magnesium silicon nitride (MgSiN₂) (R-3m, #166) | the RPA on two polymorphs (on PBEsol's orbitals) | ΔE_RPA (this structure minus the other): 263 meV atom⁻¹